According to r²SCAN+rVV10, barium-doped Hf$_{0.5}$Zr$_{0.5}$O$_{2}$ in the polar Pca2_1 phase, Ba on 3.12% of cation sites with compensating V_O on 1.56% of O sites (zero stress, single Zr$_{16}$Hf$_{15}$BaO$_{63}$ SQS, homogeneous polarization switching via the tetragonal phase) (remark: this method missed its lab check; real films switch at far lower fields) has an intrinsic coercive field from the path's steepest slope (forward) of 12.2 MV/cm and an intrinsic coercive field from the path's steepest slope (backward) of 5.3 MV/cm.

According to DFT-r2SCAN, polar orthorhombic (Pca21) ZrO2 with Y on 6.25% of the cation sites and Ta on 6.25% of the cation sites ((001) film at -2% biaxial strain, one quasi-random Zr28Y2Ta2O64 cell, uniform polarization reversal through the tetragonal structure) (remark: the same calculation in r2SCAN+rVV10 missed its lab check; real films switch at far lower fields) has an intrinsic coercive field from the path's steepest slope (forward) of 11.1 MV/cm and an intrinsic coercive field from the path's steepest slope (backward) of 9.6 MV/cm.

According to DFT (LDA), wurtzite Al0.75Sc0.25N with Zn on 2.08% of the cation sites and O on 2.08% of the anion sites (stress-free, one quasi-random Al35Sc12ZnN47O cell, uniform polarization reversal through the layered hexagonal structure) (remark: the same calculation in r2SCAN+rVV10 missed its lab check; real films switch at far lower fields) has an intrinsic coercive field from the path's steepest slope (forward) of 13.5 MV/cm and an intrinsic coercive field from the path's steepest slope (backward) of 13.1 MV/cm.

According to DFT (LDA), wurtzite-structure AlN with 16.7% of its cation sites occupied by In (film orientation (0001), biaxial strain +3%, one Al$_{40}$In$_{8}$N$_{48}$ SQS, switching path: uniform, via layered hexagonal) (remark: the same calculation in r2SCAN+rVV10 missed its lab check; real films switch at far lower fields) has an intrinsic coercive field from the path's steepest slope (forward) of 26.7 MV/cm and an intrinsic coercive field from the path's steepest slope (backward) of 26.5 MV/cm.

According to r²SCAN+rVV10, wurtzite GaN with Sc on 50% of the cation sites ((0001) film at -1% biaxial strain, one quasi-random Ga24Sc24N48 cell, uniform polarization reversal through the layered hexagonal structure) (remark: this method missed its lab check; real films switch at far lower fields) has an intrinsic coercive field from the path's steepest slope (forward) of 18.9 MV/cm and an intrinsic coercive field from the path's steepest slope (backward) of 18.7 MV/cm.

According to DFT (LDA), scandium-doped Hf$_{0.5}$Zr$_{0.5}$O$_{2}$ in the polar Pca2_1 phase, Sc on 12.5% of cation sites with compensating V_O on 3.12% of O sites (zero stress, single Hf$_{14}$Zr$_{14}$Sc$_{4}$O$_{62}$ SQS, homogeneous polarization switching via the tetragonal phase) (remark: the same calculation in r2SCAN+rVV10 missed its lab check; real films switch at far lower fields) has an intrinsic coercive field from the path's steepest slope (forward) of 7.3 MV/cm and an intrinsic coercive field from the path's steepest slope (backward) of 4.9 MV/cm.

At the r²SCAN+rVV10 level, Pca2₁ Hf$_{0.5}$Zr$_{0.5}$O$_{2}$ with 6.25% Ge on the cation sites ((001)-oriented film at +1% epitaxial strain, biaxial, one Hf$_{15}$Zr$_{15}$Ge$_{2}$O$_{64}$ special quasirandom structure, uniform switching through the t-phase) (remark: this method missed its lab check; the tetragonal structure is distorted; real films switch at far lower fields) shows an intrinsic coercive field from the path's steepest slope (forward) of 8.8 MV/cm and an intrinsic coercive field from the path's steepest slope (backward) of 9.1 MV/cm.

According to DFT (LDA), wurtzite-structure AlN with 33.3% of its cation sites occupied by Gd (film orientation (0001), biaxial strain -1%, one Al$_{32}$Gd$_{16}$N$_{48}$ SQS, switching path: uniform, via layered hexagonal) (remark: the same calculation in r2SCAN+rVV10 missed its lab check; real films switch at far lower fields) has an intrinsic coercive field from the path's steepest slope (forward) of 36.2 MV/cm and an intrinsic coercive field from the path's steepest slope (backward) of 36.2 MV/cm.

At the DFT (LDA) level, polar orthorhombic HfO$_{2}$ (space group Pca2₁) (film orientation (111), biaxial strain +2%, switching mode uniform, path via Pbcm with O through the cation planes) (remark: the same calculation in r2SCAN+rVV10 missed its lab check; real films switch at far lower fields) shows an intrinsic coercive field from the path's steepest slope (forward) of 19.1 MV/cm and an intrinsic coercive field from the path's steepest slope (backward) of 19.1 MV/cm.

At the r²SCAN+rVV10 level, polar orthorhombic (Pca21) HfO$_{2}$ with 25% Zr on the cation sites, the dopants filling adjacent cation planes in turn, normal to the b axis (unclamped Hf$_{24}$Zr$_{8}$O$_{64}$ supercell, homogeneous polarization inversion via centrosymmetric Pbcm, O shifting across the cation planes) (remark: this method missed its lab check; real films switch at far lower fields) shows an intrinsic coercive field from the path's steepest slope (forward) of 16.5 MV/cm and an intrinsic coercive field from the path's steepest slope (backward) of 16.5 MV/cm.

According to r²SCAN+rVV10, wurtzite-structure Al$_{0.75}$Sc$_{0.25}$N with 16.7% of its cation sites occupied by Y (stress-free, single Al$_{28}$Sc$_{12}$Y$_{8}$N$_{48}$ special quasirandom structure, collective polarization reversal through the hexagonal-BN-like intermediate) (remark: this method missed its lab check; real films switch at far lower fields) has an intrinsic coercive field from the path's steepest slope (forward) of 14.4 MV/cm and an intrinsic coercive field from the path's steepest slope (backward) of 15.8 MV/cm.

At the r²SCAN+rVV10 level, cadmium-doped ZrO$_{2}$ in the polar Pca2_1 phase, Cd on 6.25% of cation sites with compensating V_O on 3.12% of O sites (stress-free boundary conditions, one quasirandom Zr$_{30}$Cd$_{2}$O$_{62}$ simulation cell, whole-cell polarization switching that swaps polar and spacer layers) (remark: this method missed its lab check; real films switch at far lower fields) shows an intrinsic coercive field from the path's steepest slope (forward) of 7.8 MV/cm and an intrinsic coercive field from the path's steepest slope (backward) of 3.6 MV/cm.

At the DFT-PBEsol level, magnesium-doped ZrO$_{2}$ in the polar Pca2_1 phase, Mg on 3.12% of cation sites with compensating V_O on 1.56% of O sites ((001)-oriented film at -3% epitaxial strain, biaxial, one Zr$_{31}$MgO$_{63}$ special quasirandom structure, uniform switching through the t-phase) (remark: the same calculation in r2SCAN+rVV10 missed its lab check; real films switch at far lower fields) shows an intrinsic coercive field from the path's steepest slope (forward) of 8.4 MV/cm and an intrinsic coercive field from the path's steepest slope (backward) of 8.4 MV/cm.

According to DFT-PBEsol, wurtzite GaN with Zn on 8.33% of the cation sites and O on 8.33% of the anion sites (stress-free, one quasi-random Ga44Zn4N44O4 cell, uniform polarization reversal through the layered hexagonal structure) (remark: the same calculation in r2SCAN+rVV10 missed its lab check; real films switch at far lower fields) has an intrinsic coercive field from the path's steepest slope (forward) of 37.2 MV/cm and an intrinsic coercive field from the path's steepest slope (backward) of 37.4 MV/cm.

According to DFT-r2SCAN, ytterbium-doped Hf$_{0.5}$Zr$_{0.5}$O$_{2}$ in the polar Pca2_1 phase, Yb on 6.25% of cation sites with compensating V_O on 1.56% of O sites (zero stress, single Hf$_{15}$Zr$_{15}$Yb$_{2}$O$_{63}$ SQS, homogeneous polarization switching via the tetragonal phase) (remark: the same calculation in r2SCAN+rVV10 missed its lab check; real films switch at far lower fields) has an intrinsic coercive field from the path's steepest slope (forward) of 10.9 MV/cm and an intrinsic coercive field from the path's steepest slope (backward) of 9.1 MV/cm.

According to DFT-PBEsol, Al/F co-substituted polar orthorhombic ZrO$_{2}$, Al at 3.12% of the cation sublattice and F at 1.56% of the anion sublattice (zero stress, single Zr$_{31}$AlO$_{63}$F SQS, homogeneous polarization switching via the tetragonal phase) (remark: the same calculation in r2SCAN+rVV10 missed its lab check; real films switch at far lower fields) has an intrinsic coercive field from the path's steepest slope (forward) of 9.9 MV/cm and an intrinsic coercive field from the path's steepest slope (backward) of 10.6 MV/cm.

According to r²SCAN+rVV10, wurtzite-structure GaN with 25% of its cation sites occupied by Sc (stress-free, single Ga$_{36}$Sc$_{12}$N$_{48}$ special quasirandom structure, collective polarization reversal through the hexagonal-BN-like intermediate) (remark: this method missed its lab check; real films switch at far lower fields) has an intrinsic coercive field from the path's steepest slope (forward) of 25.6 MV/cm and an intrinsic coercive field from the path's steepest slope (backward) of 25.4 MV/cm.

At the DFT (LDA) level, wurtzite GaN with Zn on 12.5% of the cation sites and Hf on 12.5% of the cation sites (stress-free, one quasi-random Ga36Zn6Hf6N48 cell, uniform polarization reversal through the layered hexagonal structure) (remark: the same calculation in r2SCAN+rVV10 missed its lab check; real films switch at far lower fields) shows an intrinsic coercive field from the path's steepest slope (forward) of 25.5 MV/cm and an intrinsic coercive field from the path's steepest slope (backward) of 26.8 MV/cm.

At the DFT (LDA) level, wurtzite-structure GaN with 8.33% of its cation sites occupied by Y (stress-free, single Ga$_{44}$Y$_{4}$N$_{48}$ special quasirandom structure, collective polarization reversal through the hexagonal-BN-like intermediate) (remark: the same calculation in r2SCAN+rVV10 missed its lab check; real films switch at far lower fields) shows an intrinsic coercive field from the path's steepest slope (forward) of 36.3 MV/cm and an intrinsic coercive field from the path's steepest slope (backward) of 36.2 MV/cm.

According to r²SCAN+rVV10, wurtzite-structure GaN with 8.33% of its cation sites occupied by Sc (film orientation (0001), biaxial strain +3%, one Ga$_{44}$Sc$_{4}$N$_{48}$ SQS, switching path: uniform, via layered hexagonal) (remark: this method missed its lab check; real films switch at far lower fields) has an intrinsic coercive field from the path's steepest slope (forward) of 29.8 MV/cm and an intrinsic coercive field from the path's steepest slope (backward) of 29.8 MV/cm.

At the DFT-PBEsol level, wurtzite GaN co-doped with Ca (4.17% of cation sites) and Zr (4.17% of cation sites) (stress-free, single Ga$_{44}$Ca$_{2}$Zr$_{2}$N$_{48}$ special quasirandom structure, collective polarization reversal through the hexagonal-BN-like intermediate) (remark: the same calculation in r2SCAN+rVV10 missed its lab check; real films switch at far lower fields) shows an intrinsic coercive field from the path's steepest slope (forward) of 34.2 MV/cm and an intrinsic coercive field from the path's steepest slope (backward) of 33.1 MV/cm.

At the r²SCAN+rVV10 level, lanthanum-doped Hf$_{0.5}$Zr$_{0.5}$O$_{2}$ in the polar Pca2_1 phase, La on 6.25% of cation sites with compensating V_O on 1.56% of O sites (ε = +1% (biaxial), (001) film, Hf$_{15}$Zr$_{15}$La$_{2}$O$_{63}$ SQS supercell, uniform P reversal, spacer and polar layers trading places) (remark: this method missed its lab check; real films switch at far lower fields) shows an intrinsic coercive field from the path's steepest slope (forward) of 11.6 MV/cm and an intrinsic coercive field from the path's steepest slope (backward) of 10.4 MV/cm.

At the DFT-PBEsol level, wurtzite AlN with Be on 8.33% of the cation sites and O on 8.33% of the anion sites (stress-free, one quasi-random Al44Be4N44O4 cell, uniform polarization reversal through the layered hexagonal structure) (remark: the same calculation in r2SCAN+rVV10 missed its lab check; real films switch at far lower fields) shows an intrinsic coercive field from the path's steepest slope (forward) of 26.4 MV/cm and an intrinsic coercive field from the path's steepest slope (backward) of 25.8 MV/cm.

According to r²SCAN+rVV10, magnesium-doped Hf$_{0.5}$Zr$_{0.5}$O$_{2}$ in the polar Pca2_1 phase, Mg on 3.12% of cation sites with compensating V_O on 1.56% of O sites ((111) thin film, in-plane biaxial strain 0%, one Zr$_{16}$Hf$_{15}$MgO$_{63}$ quasirandom supercell, homogeneous ferroelectric switching along the Pbcm path in which O²⁻ penetrates the cation planes) (remark: this method missed its lab check; real films switch at far lower fields) has an intrinsic coercive field from the path's steepest slope (forward) of 15.9 MV/cm and an intrinsic coercive field from the path's steepest slope (backward) of 15.6 MV/cm.

According to r²SCAN+rVV10, Pca2₁ ZrO$_{2}$ with 25% Ce on the cation sites (zero stress, single Zr$_{24}$Ce$_{8}$O$_{64}$ SQS, homogeneous polarization switching via the tetragonal phase) (remark: this method missed its lab check; the polar phase is strongly distorted; the path passes a structure below both polar states; real films switch at far lower fields) has an intrinsic coercive field from the path's steepest slope (forward) of 4.4 MV/cm and an intrinsic coercive field from the path's steepest slope (backward) of 5.4 MV/cm.

According to DFT-r2SCAN, indium-doped HfO$_{2}$ in the polar Pca2_1 phase, In on 18.8% of cation sites with compensating V_O on 4.69% of O sites (stress-free, single Hf$_{26}$In$_{6}$O$_{61}$ special quasirandom structure, collective polarization reversal through the Pbcm intermediate with oxygen crossing the cation planes) (remark: the same calculation in r2SCAN+rVV10 missed its lab check; real films switch at far lower fields) has an intrinsic coercive field from the path's steepest slope (forward) of 26.2 MV/cm and an intrinsic coercive field from the path's steepest slope (backward) of 19.8 MV/cm.

According to DFT-r2SCAN, Pca2₁ Hf$_{0.5}$Zr$_{0.5}$O$_{2}$ with 6.25% Ge on the cation sites (stress-free boundary conditions, one quasirandom Hf$_{15}$Zr$_{15}$Ge$_{2}$O$_{64}$ simulation cell, whole-cell polarization switching that swaps polar and spacer layers) (remark: the same calculation in r2SCAN+rVV10 missed its lab check; another path to the same state is lower; real films switch at far lower fields) has an intrinsic coercive field from the path's steepest slope (forward) of 7.3 MV/cm and an intrinsic coercive field from the path's steepest slope (backward) of 7.8 MV/cm.

According to DFT-PBEsol, polar orthorhombic (Pca21) Hf0.5Zr0.5O2 with Y on 6.25% of the cation sites and compensating vacancies on 1.56% of the O sites ((001) film at +3% biaxial strain, one quasi-random Hf15Zr15Y2O63 cell, uniform polarization reversal with oxygen crossing the cation planes, through Pbcm) (remark: the same calculation in r2SCAN+rVV10 missed its lab check; real films switch at far lower fields) has an intrinsic coercive field from the path's steepest slope (forward) of 16.3 MV/cm and an intrinsic coercive field from the path's steepest slope (backward) of 15.2 MV/cm.

At the DFT-r2SCAN level, wurtzite GaN co-doped with Zn (8.33% of cation sites) and Ti (8.33% of cation sites) (stress-free, single Ga$_{40}$Zn$_{4}$Ti$_{4}$N$_{48}$ special quasirandom structure, collective polarization reversal through the hexagonal-BN-like intermediate) (remark: the same calculation in r2SCAN+rVV10 missed its lab check; real films switch at far lower fields) shows an intrinsic coercive field from the path's steepest slope (forward) of 32.8 MV/cm and an intrinsic coercive field from the path's steepest slope (backward) of 31.8 MV/cm.

At the r²SCAN+rVV10 level, orthorhombic Pca2_1 ZrO$_{2}$ doped with Ge on 6.25% of the cation sites, with uncompensated vacancies on 1.56% of the O sites (stress-free boundary conditions, one quasirandom Zr$_{30}$Ge$_{2}$O$_{63}$ simulation cell, whole-cell polarization switching that swaps polar and spacer layers) (remark: this method missed its lab check; real films switch at far lower fields) shows an intrinsic coercive field from the path's steepest slope (forward) of 10.2 MV/cm and an intrinsic coercive field from the path's steepest slope (backward) of 4.8 MV/cm.

According to DFT-r2SCAN, Pca2_1 HfO$_{2}$:(La,Al) with 3.12% La and 3.12% Al on the cation sublattice and 1.56% charge-compensating V_O on the O sublattice (zero stress, single Hf$_{30}$LaAlO$_{63}$ SQS, homogeneous polarization switching via the tetragonal phase) (remark: the same calculation in r2SCAN+rVV10 missed its lab check; the tetragonal structure is distorted; real films switch at far lower fields) has an intrinsic coercive field from the path's steepest slope (forward) of 13.2 MV/cm and an intrinsic coercive field from the path's steepest slope (backward) of 8.9 MV/cm.

According to r²SCAN+rVV10, barium-doped HfO$_{2}$ in the polar Pca2_1 phase, Ba on 3.12% of cation sites with compensating V_O on 1.56% of O sites (ε = -1% (biaxial), (001) film, Hf$_{31}$BaO$_{63}$ SQS supercell, uniform P reversal, spacer and polar layers trading places) (remark: this method missed its lab check; real films switch at far lower fields) has an intrinsic coercive field from the path's steepest slope (forward) of 16.8 MV/cm and an intrinsic coercive field from the path's steepest slope (backward) of 14.8 MV/cm.